At the rev-vdW-DF2 level, NH2NH adsorbed on Ni(111) shows a minimum bond length from adsorbed-species nitrogen to surface nickel of 1.93 Å, a N–H bond length in the adsorbate of 1.03 Å and an adsorbate N–N bond length of 1.46 Å.